{"compound": "interstitial H near the interface of orthorhombic Hf0.5Zr0.5O2(100) on amorphous Al2O3", "system": "1.4 Å into the amorphous Al2O3 from interface 1, bonded to 1 O at charge +1, bonded to 1 Hf + 1 Zr at charge -1", "method": "HSE06 hybrid DFT", "remark": "one site in one model; shallow levels aren't counted; its depth differs with its charge", "favoured charge state with the Fermi level at the valence band edge of orthorhombic Hf0.5Zr0.5O2 [e]": 1, "lowest-energy charge state with the Fermi level at the conduction-band minimum of orthorhombic Hf0.5Zr0.5O2 [e]": -1}